Calculated properties

transition-state theory on optB88-vdW//r2SCAN+rVV10 gives the reaction Ru(tmm)(CO)3 → Ru(tmm)(CO)2* + CO (Ru(tmm)(CO)3 = tricarbonyl(trimethylenemethane)ruthenium) at a full inhibitor layer of (dimethylamino)trimethylsilane (bound by SiMe3(NMe2) + H* → SiC3H9* + C2H7N; 3.1 per nm²) on hydroxylated m-HfO$_2$($\bar{1}$11) (2.3 terminal OH/nm², 2.3 bridging OH/nm²) (10 Pa gas pressure, 1.31 nm² cell) (remark: not checked against measurements; from a constrained structure, not a true saddle; the final products' energy is unknown; with estimated vibrations) a lg(r$_{net}$ / s⁻¹) per site, competing pathways excluded, T = 150 °C of -53.1, a lg(r$_{net}$ / s⁻¹) per site, competing pathways excluded, T = 250 °C of -43.1 and a lg(r$_{net}$ / s⁻¹) per site, competing pathways excluded, T = 350 °C of -36.3.
transition-state theory on optB88-vdW//r2SCAN+rVV10 gives the reaction Mo(CO)3(cht·H)* + H2 → MoH(CO)3* + cht·H2 on methylated amorphous SiO2 (a model of SiOCH), with 2.8 Si-CH3 and 1.4 OH per nm², carrying the product of O-H* + Mo(cht)(CO)3 → O-Mo(CO)3(cht·H)* (1.45 nm² cell, gas at 10 Pa) (remark: not checked against measurements; a higher saddle may lie on the way; one patch of a glass that a learned potential made; the precursor's own reaction is doubtful; the slab may have a lower form; with estimated vibrations) a lg(r$_{net}$ / s⁻¹) per site, competing pathways excluded, T = 150 °C of -9.6, a lg(r$_{net}$ / s⁻¹) per site, competing pathways excluded, T = 250 °C of -7.3, a lg(r$_{net}$ / s⁻¹) per site, competing pathways excluded, T = 350 °C of -5.8 and a lg(r$_{net}$ / s⁻¹) per site, competing pathways excluded, T = 450 °C of -4.7.
transition-state theory on r2SCAN+rVV10 gives the reaction [C4H9S]* + HfCl4 → Cl* + [C4H9S]HfCl3 at a full inhibitor layer of butanethiol (bound by BuSH → C4H9S* + ½ H2; 5.3 per nm²) on (2×1)-O/W(110) with 1/2 ML of O at 3-fold sites (10 Pa gas pressure, 1.70 nm² cell) (remark: not checked against measurements; from a constrained structure, not a true saddle; the final products' energy is unknown; with estimated vibrations) a lg(r$_{net}$ / s⁻¹) per site, competing pathways excluded, T = 150 °C of -48.9, a lg(r$_{net}$ / s⁻¹) per site, competing pathways excluded, T = 250 °C of -39.6 and a lg(r$_{net}$ / s⁻¹) per site, competing pathways excluded, T = 350 °C of -33.3.